Simulation summary

Au2La2Mg2Si3Ge (#5) was studied in vdW-DF2, where its volume equals 22.3 A^3/atom.
Within HSE06, B19 titanium nickelide (#51) is found to have a calculated bandgap energy of 0.00 eV. In experiments on TiNi (austenite, Pm-3m), the band gap is 0 eV (metallic, no gap).
Within PBE0, Hg4ZnCaSe4Te2 (#8) (4 GPa) is found to have a calculated bandgap energy of 1.85 eV.
SnMg4SiO8 (#156) was studied in HSE06, where its calculated bandgap energy equals 4.80 eV.
Zn2PtTi3 (#99) was studied in PET-OMat-S (machine-learned potential), where its stiffness matrix element C44 equals 83.66 GPa and its Poisson's ratio (Voigt–Reuss–Hill average) equals 0.339.
ZnAgCuSiSe4 (#82) was studied in r²SCAN, where its volume equals 22.6 A^3/atom.
Within vdW-DF2, SnPb2SSe2 (#164) (biaxial ε∥ = -2%, (10-10) plane) is found to have an E_strain of 6.485 meV/atom and an average in-plane stress (σxx + σyy)/2 (tensile > 0) of -1.688 GPa.
Within PBEsol, AuScS2 (#160) is found to have a wavenumber of the lowest-lying optical phonon at the Brillouin zone centre (negative if imaginary) of -63.54 cm⁻¹.
AlGa5As2Sb4 (#156) was studied in PET-OMAD-S (machine-learned potential), where its volume equals 26.7 A^3/atom.
Within r²SCAN, Pb3GeSi6 (#160) (lattice fixed to that of Sn3GeSi6) is found to have a mean distance to the closest neighbouring atom of 2.435 Å and an average Pb-site bond length (4 nearest neighbors) of 2.593 Å.
In3Pd2 (#164) (uniaxial strain ε = -1.2% along [0001]) was studied in BLYP, where its near-Fermi-level density of states (DOS, window half-width ≈ 0.2 eV) equals 0.313 states/eV per atom, its E_strain equals 0.900 meV/atom and its stress along the uniaxial loading direction (positive for tension) equals -0.942 GPa.
Within SevenNet-l3i5 (machine-learned potential), Zr2CAs (#194) is found to have a ΔHf of -1.02 eV atom⁻¹.
SnIn (#123) (uniaxial strain ε = +2% along [100]) was studied in r²SCAN+SOC (remark: doubtful: the k-mesh, or the interpolation on it, may be too coarse), where its E_strain equals 2.433 meV/atom and its stress along the uniaxial loading direction (positive for tension) equals 1.365 GPa.
VPd2Zn (P4/mmm) was studied in HSE06, where its stiffness matrix element C13 equals 134.6 GPa, its stiffness matrix element C33 equals 252.2 GPa, its stiffness matrix element C44 equals 99.57 GPa, its Poisson's ratio (Voigt–Reuss–Hill average) equals 0.304, its longitudinal acoustic velocity (polycrystalline average) equals 5.420 km s⁻¹ and its shear sound speed (polycrystalline) equals 2.874 km s⁻¹.
Within SOGGA, barium metatantalate (#123) is found to have a calculated bandgap energy of 2.15 eV. When BaTa2O6 (orthorhombic) is measured, the band gap is 4.1 eV.
LiZnCl3 (Cmc21) was studied in LDA, where its volume equals 19.0 A^3/atom.